DFT results

Ta-substituted α-Ga₂O₃ (R-3c) ([Ta] = 2.6×10²¹ cm⁻³, 6.25% of Ga sites), periodic neutral impurities, r2SCAN lattice of the undoped host, spin-orbit coupling neglected | LAK on r²SCAN geometries (remark: the same calculation in HSE06 missed its lab check; dopant states pin the Fermi level, so the carrier count is an estimate) | optical mass for the same number of electrons added to the frozen bands of the undoped host 0.362 m_0 | unscreened plasma frequency ħω_p (rigid-band model of the undoped host, same electron density) 1.40 eV
GaP (F-43m) with Sn replacing 3.12% of the Ga atoms (7.7×10²⁰ cm⁻³), periodic neutral impurities, r2SCAN lattice of the undoped host, spin-orbit coupling neglected | r²SCAN (remark: the same calculation in HSE06 missed its lab check; the sampled k-points may miss some valleys) | optical effective mass for the same electron doping modelled by a uniform neutralising background instead of dopants 0.419 m_0 | unscreened plasma frequency of the undoped host with the same number of electrons in a jellium background 1.59 eV
Si3Ge (P-4m2) with Tl on 4.17% of the Si sites (1.5×10²¹ cm⁻³), ordered alloy, periodic array of neutral dopants, site beside 2 Si and 2 Ge, at the undoped r2SCAN lattice, site symmetry mm2, no spin-orbit coupling | r²SCAN (remark: the same calculation in HSE06 missed its lab check; another form is close in energy, and other methods may prefer it) | conductivity effective mass of the undoped host with the same number of holes in the rigid-band model 0.373 m_0 | unscreened free-carrier plasma energy from rigid emptying of the undoped host's valence bands to the same hole concentration 2.36 eV
P-4m2 phase of InAlP₂ in which tin substitutes for 12.5% of the indium atoms (1.4×10²¹ dopants per cm³), ordered alloy phase, periodic dopants in the neutral charge state, undoped r2SCAN lattice vectors, spin-orbit effects omitted | HSE06 on r²SCAN geometries (remark: this method missed its lab check; the sampled k-points may miss some valleys) | optical effective mass for the same electron doping modelled by a uniform neutralising background instead of dopants 0.430 m_0 | unscreened plasma frequency of the undoped host with the same number of electrons in a jellium background 2.09 eV
MoS₂ (2H polytype, P63/mmc) containing 5.8×10²⁰ N atoms per cm³ on 1.56% of its S lattice sites, bulk layered host at its undoped r2SCAN+rVV10 lattice constants, regularly spaced neutral dopants, without spin-orbit effects | TASK on r²SCAN+rVV10 geometries (remark: the same calculation in HSE06 missed its lab check) | conductivity effective mass of the undoped host with the same number of holes in the rigid-band model 0.811 m_0 | unscreened free-carrier plasma energy from rigid emptying of the undoped host's valence bands to the same hole concentration 0.990 eV
AlSb (F-43m) with Cd replacing 1.56% of the Al atoms (2.7×10²⁰ cm⁻³), ordered neutral dopants, r2SCAN+rVV10 lattice parameters of the pristine host, spin-orbit coupling neglected | LAK on r²SCAN geometries (remark: the same calculation in HSE06 missed its lab check) | conductivity effective mass of the undoped host with the same number of holes in the rigid-band model 0.405 m_0 | unscreened free-carrier plasma energy from rigid emptying of the undoped host's valence bands to the same hole concentration 0.954 eV
InAlP2 (P-4m2) with Te on 6.25% of the P sites (1.4×10²¹ cm⁻³), ordered alloy, periodic array of neutral dopants, at the undoped r2SCAN lattice, no spin-orbit coupling | TASK on r²SCAN geometries (remark: the same calculation in HSE06 missed its lab check; the sampled k-points may miss some valleys) | optical effective mass for the same electron doping modelled by a uniform neutralising background instead of dopants 0.455 m_0 | unscreened plasma frequency of the undoped host with the same number of electrons in a jellium background 2.03 eV
P-4m2 phase of Si₃Ge with antimony substituted for 0.521% of its silicon atoms (1.9×10²⁰ dopants per cm³), ordered alloy, neutral dopant supercell, mm2 site bonded to 2 Si and 2 Ge, cell not relaxed after doping (undoped r2SCAN lattice), no spin-orbit | r²SCAN (remark: the same calculation in HSE06 missed its lab check; another form is close in energy, and other methods may prefer it; the sampled k-points may miss some valleys) | optical effective mass for the same electron doping modelled by a uniform neutralising background instead of dopants 0.451 m_0 | unscreened plasma frequency of the undoped host with the same number of electrons in a jellium background 0.759 eV
GaP (F-43m) with Si on 3.12% of the Ga sites (7.7×10²⁰ cm⁻³), periodic array of neutral dopants, at the undoped r2SCAN lattice, no spin-orbit coupling | LAK on r²SCAN geometries (remark: the same calculation in HSE06 missed its lab check) | optical mass for the same number of electrons added to the frozen bands of the undoped host 0.443 m_0 | unscreened plasma frequency ħω_p (rigid-band model of the undoped host, same electron density) 1.55 eV